{"formula": "otherwise H-covered (0001) surface of 4H-SiC", "case": "reaction C2H2(g) → C2H2* (addition to dangling bonds; one C atom bonds to each site) at two neighbouring top atoms (bare Si and bare Si), 0.98 nm² simulation cell", "xc": "r²SCAN+rVV10", "remark": "its electronic state is in doubt", "ΔZPE of reaction (separated reactants → product) [eV]": 0.16}
{"formula": "neodymium-doped AlN, rocksalt phase, doping level 8.33% of cation sites", "case": "no applied stress, one SQS realization with cell contents Al44Nd4N48", "xc": "DFT-LDA", "remark": "the same calculation in HSE06 missed its lab check; 4f levels left out", "calculated energy gap (counting any defect levels) [eV]": 2.36}
{"formula": "amorphous HfO2 surface with an OH density of 6.7 nm⁻²", "case": "reaction OH* + tBuCOOH → O2CtBu* + H2O (tBuCOOH = pivalic acid), in-plane cell area 1.19 nm², pressure of the gas 10 Pa", "xc": "transition-state theory on rev-vdW-DF2//r²SCAN+rVV10", "remark": "this method missed its lab check on sticking probabilities; an upper limit; no saddle was found; one patch of a glass that a learned potential made; with estimated vibrations", "log10 of the reactive uptake coefficient at 250 °C": 0.0}
{"formula": "gaseous (CH3)2NNH", "xc": "ωB97M-V//ωB97X-D3(BJ)", "remark": "not checked against measurements; the ion is at best metastable", "EA_ad [eV]": -0.06}
{"formula": "surface reaction MoO(NH)(ads) → Mo(OH)N(ads) on Mo/N-terminated β-Mo2N(001)", "xc": "harmonic transition-state theory on r²SCAN+rVV10//rev-vdW-DF2", "remark": "the same calculation in rev-vdW-DF2 missed its lab check on barriers", "log10 of the rate constant of the forward reaction in s⁻¹ at 200 °C": -16.0, "log10 of the rate constant of the forward reaction in s⁻¹ at 300 °C": -10.8, "log10 of the rate constant of the forward reaction in s⁻¹ at 400 °C": -7.2, "log10(k_rev/s⁻¹) at 300 °C": -4.3}
{"formula": "hydroxyl-terminated anatase TiO2(001) (4.7 μ1-OH nm⁻²) after HCl adsorption at 6.2 nm⁻²", "case": "removal of one surface atom as TiCl4(g), in-plane supercell area: 1.28 nm2", "xc": "HSE06//r²SCAN+rVV10", "remark": "not checked against measurements; an upper bound", "minimum removal energy over the sites sampled, any ligands coming from the surface [eV]": 1.64}
{"formula": "clean TiN(100) surface", "case": "bis(cyclopentadienyl)ruthenium adsorbed on a full inhibitor layer of butanethiol (bound by BuSH → C4H9S* + ½ H2; 5.6 per nm²), less one molecule per cell,, 1.78 nm² periodic slab model", "xc": "transition-state theory on r²SCAN+rVV10", "remark": "not checked against measurements; the reference layer relaxed to a lower form; with estimated vibrations", "Arrhenius Ea for molecular desorption at 250 °C [eV]": 0.42, "log10 of the frequency factor for molecular desorption in s⁻¹ at 250 °C": 16.3, "log10 of the rate coefficient for molecular desorption in s⁻¹ at 150 °C": 11.2, "log10 of the rate coefficient for molecular desorption in s⁻¹ at 250 °C": 12.2, "log10 of the rate coefficient for molecular desorption in s⁻¹ at 350 °C": 12.9}
{"formula": "aqueous acid–base equilibrium [SnF2(OH)2(H2O)2] ⇌ H⁺ + [SnF2(OH)3(H2O)]⁻", "xc": "ωB97M-V/SMD//B3LYP-D4 with 12 explicit outer waters plus a DLPNO-CCSD(T) correction found without them", "remark": "the same calculation in ωB97M-V/SMD missed its lab check; the method's mean absolute error on like measurements is 1.9 log units", "−log₁₀ Ka (T = 25 °C)": 5.2}
{"formula": "zinc-blende InP", "sg": "F-43m", "case": "vacancy of In, charge -1, spin 1, about C2v symmetry, nucleus: P with 3 In at 2.56 Å, with the most spin, mean of 2 alike", "xc": "PBEsol on HSE06 geometries", "remark": "a lower, rearranged state exists; the ground state is unsure", "N↑ − N↓ in the atom's Voronoi cell [electrons]": 0.561}
{"formula": "amorphous InGaZnO4 with 6.9 OH per nm²", "case": "intact adsorbed InEt3, coverage 0.86 per nm²", "xc": "r²SCAN on r²SCAN+rVV10 geometries", "remark": "one small patch, and a learned potential made the glass; the surface is metastable, as it has a lower form", "E_vac(with adsorbate) − E_vac(without adsorbate) [eV]": 0.21}
{"formula": "splitting of Si(CH3)2(OH)* into co-products Si(CH3)(OH)* and CH3* on the (110) face of tungsten", "xc": "rev-vdW-DF2", "remark": "this method missed its lab check", "intrinsic activation energy of the surface step, from the adsorbed reactant [eV]": 0.56}
{"formula": "RuH adsorption on Ru/Si-terminated CsCl-type RuSi(110)", "xc": "rev-vdW-DF2", "shortest adsorbate-to-substrate Ru–Si bond distance [angstrom]": 2.26, "shortest adsorbate-surface Ru-Ru bond length [angstrom]": 2.68, "shortest adsorbate-to-substrate H–Ru bond distance [angstrom]": 1.76, "Ru-H bond length of the adsorbed species [angstrom]": 1.77}
{"formula": "gaseous AlF2", "case": "name: aluminium difluoride", "xc": "ωB97X-D3(BJ)", "net atomic charge of aluminum in the Hirshfeld scheme [e]": 0.60, "Hirshfeld charge q(F) per atom [e]": -0.30, "Hirshfeld spin density on Al": 0.88, "integrated spin density on each F atom (Hirshfeld partitioning)": 0.06}
{"formula": "gas-phase reaction ZrI4 → ZrI3 + I", "xc": "ωB97M(2)//PBE0-D3(BJ)", "remark": "not checked against measurements", "bond dissociation enthalpy at 298 K [kJ/mol]": 331.2}
{"formula": "HCOOH/Mo(110)", "xc": "rev-vdW-DF2", "ΔE_ZPE upon adsorption [eV]": 0, "q_ads (Bader) [e]": -0.99, "adsorption-induced work function change at a coverage of one adsorbate per 1.12 nm² [eV]": -0.40, "highest-frequency harmonic mode of the adsorbate [1/cm]": 3484}
{"formula": "AlCl3 adsorbed on bare wurtzite ZnO(10-10)", "case": "coverage 0.75 per nm², intact", "xc": "rev-vdW-DF2//r²SCAN+rVV10", "remark": "not checked against measurements; counts from the monomer, though the vapour can be largely dimers", "adsorbate binding energy Eb (more negative = stronger binding) [eV]": -3.31}